r²SCAN gives GdHf3H8 in Pm-3m, cubic (remark: the magnetic order is undecided) a maximum on-site magnetic moment of 6.86 μB, a volume magnetization μ0M of 0.75 T, an absolute spin polarisation at the Fermi level of 23 % and an energy of the lowest non-ferromagnetic order relative to the ferromagnetic state of 3 meV per magnetic atom.
r2SCAN+rVV10 gives CaLa2Se4 in I-42d, tetragonal a volumetric mass density of 5.75 g/cc, an energy relative to competing phases of 6 meV/atom and a cohesive energy of 5.41 eV per atom.
PBE+U predicts that CsV2F6 in Imma, orthorhombic has a magnetic moment of 0.56 μB/atom.
r²SCAN predicts that CsTaS3 in Pna2_1, orthorhombic has a volume of 30.5 Å³ per atom.
r²SCAN predicts that Ag3F8 in P-1, triclinic has a maximum on-site magnetic moment of 0.53 μB, a volume magnetization μ0M of 0.00 T and an energy of the lowest non-ferromagnetic order relative to the ferromagnetic state of -8 meV per magnetic atom.
r2SCAN+rVV10 predicts that SrGe3Br5 in P-3m1, trigonal has a volume of 32.2 Å³ per atom.
derived from G0W0 from HSE06 gives Cs2Ge2O3 in I2_13, cubic an Eg(G0W0) − Eg(HSE06) of 1.15 eV.
PBE gives C14 Laves phase ZrRe2 a magnetic moment of 0.00 μB/atom.
the learned potential PET-OMATPES, at its own relaxed structure and not DFT's predicts that Bi2CrO6 in I-42m, tetragonal has a volume V from ML-potential-only geometry optimization of 14.84 Å³ per atom, an E_form (relaxed and evaluated with an ML potential) of -1.519 eV per atom and an energy above the hull after geometry optimization with a machine-learning force field alone of 65 meV/atom.
r²SCAN predicts that CuB6S3 in R-3, rhombohedral has a volume of 12.0 Å³ per atom.
r2SCAN+rVV10 predicts that TaI2Cl2 in Immm, orthorhombic (gap: G0W0, wavelength: 450, thickness: 500) has a calculated EP at the smallest direct gap of 0.04 eV.
HSE06 predicts that cubic RbPbCl3 has a calculated minimum direct band gap of 2.65 eV.
r²SCAN gives YCo2In in Pmma, orthorhombic (no spin) an enthalpy of formation of -0.09 eV per atom.
Experimentally, TiF4 (Pnma) has a density of 2.8 g/cm³ (298 K) and a cohesive energy of 5.06 eV per atom (heats of formation). r²SCAN gives TiF4 in I-4, tetragonal a volumetric mass density of 2.69 g/cc, an energy relative to competing phases of 19 meV/atom and a cohesive energy of 5.24 eV per atom.
r²SCAN predicts that Gd2IrTl2 in Pn-3m, cubic has a calculated VBM–CBM gap of 0.00 eV.
r²SCAN gives YPt2As in Pnma, orthorhombic a calculated VBM–CBM gap of 0.00 eV.
r²SCAN gives LiCo5 in P-62m, hexagonal an enthalpy of formation of 0.14 eV per atom.
r²SCAN predicts that YHfF7 in Ama2, orthorhombic has a volume of 14.2 Å³ per atom.
r2SCAN+rVV10 predicts that KNa4BiO5 in C2/m has a bulk modulus B of 41 GPa.
r²SCAN gives K3YIr2O9 in P6_3/mmc, hexagonal a maximum on-site magnetic moment of 0.96 μB, a volume magnetization μ0M of 0.00 T and an energy of the lowest non-ferromagnetic order relative to the ferromagnetic state of -196.9 meV per magnetic atom.
r²SCAN predicts that Cs2BaGe4 in R3m, rhombohedral has a volume of 36.3 Å³ per atom.
r2SCANh gives NaSbSe2 in P-1 a magnetic moment of 0.00 μB/atom.
r²SCAN predicts that BiCdO2Cl in P2_1/m, monoclinic has a bulk modulus B of 51 GPa.
PBE predicts that BeMnF4 in Cmcm, orthorhombic has a volume of 12.7 Å³ per atom.